Computed values

Q: What does r2SCAN+rVV10//rev-vdW-DF2 give for the reaction Ru(dmpd)2(g) + 4 chd(g) → Ru(s) + 4 cyclo[CH2CH2CH2CH2CHCH](g) + 7/3 C6H6(g) (chd: 1,3-cyclohexadiene, dmpd: 2,4-dimethylpentadienyl) (remark: this method missed its lab check, putting depositions too far uphill)?
A: The ΔE_elec of reaction is -4.60 eV, the ΔG at 200 °C with each gas at 1 bar is -5.14 eV, the ΔG at 300 °C with each gas at 1 bar is -5.27 eV and the ΔG at 400 °C with each gas at 1 bar is -5.39 eV.

Task: estimate the optB88-vdW//rev-vdW-DF2 result for Mo(CH2CHCHCH2)3(g) + 6 N2H4(g) → Mo(s) + 12 HCN(g) + 15 H2(g) (remark: this method missed its lab check, putting depositions too far uphill).
Answer: ΔE_elec of reaction 12.08 eV, ΔG at 200 °C with each gas at 1 bar -5.35 eV, ΔG at 300 °C with each gas at 1 bar -8.15 eV and ΔG at 400 °C with each gas at 1 bar -11.00 eV

Task: estimate the r2SCAN+rVV10//rev-vdW-DF2 result for the reaction Rh(CH2CHCHCH2)Cp(g) + 47/4 O2(g) → Rh(s) + 9 CO2(g) + 11/2 H2O(g) (remark: this method missed its lab check, putting depositions too far uphill).
Answer: ΔE_elec of reaction -49.57 eV, ΔG at 200 °C with each gas at 1 bar -50.13 eV, ΔG at 300 °C with each gas at 1 bar -50.32 eV and ΔG at 400 °C with each gas at 1 bar -50.52 eV

Task: estimate the r2SCAN+rVV10//rev-vdW-DF2 result for the reaction Ir(acac)3(g) + 21/2 O2(g) → Ir(s) + 9 CO2(g) + 6 CO(g) + 15/2 H2(g) + 3 H2O(g) (acac: acetylacetonate) (remark: this method missed its lab check, putting depositions too far uphill).
Answer: ΔE_elec of reaction -32.14 eV, ΔG at 200 °C with each gas at 1 bar -42.97 eV, ΔG at 300 °C with each gas at 1 bar -44.87 eV and ΔG at 400 °C with each gas at 1 bar -46.79 eV

Task: estimate the r2SCAN+rVV10//rev-vdW-DF2 result for the reaction of 2 Ru(CO)5(g) with 3 SiH3N(CH3)2(g) to give Ru2Si3(s), 3 CH3NCH2(g), 10 CO(g) and 6 H2(g) (remark: this method missed its lab check, putting depositions too far uphill).
Answer: ΔE_elec of reaction 8.49 eV, ΔG at 200 °C with each gas at 1 bar -1.43 eV, ΔG at 300 °C with each gas at 1 bar -3.24 eV and ΔG at 400 °C with each gas at 1 bar -5.05 eV

Task: estimate the RPBE//rev-vdW-DF2 result for the reaction Ti(N(CH3)2)3Cp(g) + 3 Al(CH3)3(g) → Al3Ti(s) + 3 CH3NCH2(g) + 7 C2H4(g) + 7/2 H2(g) (remark: this method missed its lab check, putting depositions too far uphill).
Answer: ΔE_elec of reaction 7.23 eV, ΔG at 200 °C with each gas at 1 bar 0.69 eV, ΔG at 300 °C with each gas at 1 bar -0.48 eV and ΔG at 400 °C with each gas at 1 bar -1.65 eV

Q: What does optB88-vdW//rev-vdW-DF2 give for the heterogeneous reaction MoO2Cl2(gas) + 4 SiHCl3(gas) + 3 H2(gas) → MoSi2(solid) + 2 SiCl3OH(gas) + 8 HCl(gas) (remark: this method missed its lab check, putting depositions too far uphill)?
A: The ΔE_elec of reaction is 2.65 eV, the ΔG at 200 °C with each gas at 1 bar is 1.53 eV, the ΔG at 300 °C with each gas at 1 bar is 1.26 eV and the ΔG at 400 °C with each gas at 1 bar is 0.99 eV.